DFT-HSE06 predicts that Ga on Si's site next to interstitial H in 4H-SiC (space group P63mc) (on the quasi-cubic site of Si, net spin 1 μB at charge -1 and 0 μB at charge -2) (remark: one charge is never the lowest (negative U); the pair isn't bound at some charges; such values missed their lab check) has an emission bandwidth at 0 K for electron capture by a center of charge -1 of 0.57 eV and a PL FWHM (0 K, hole capture, initial charge -2) of 0.48 eV. HISS predicts that Ge_Si-Si_i in silicon (Si) (net spin 1 μB at charge +1 and 0 μB at charge 0, in a metastable form at charge +1) (remark: it has rearranged away from the named sites; one charge is never the lowest (negative U); such values missed their lab check) has an emission bandwidth at 0 K for electron capture by a center of charge +1 of 0.13 eV and a PL FWHM (0 K, hole capture, initial charge 0) of 0.12 eV.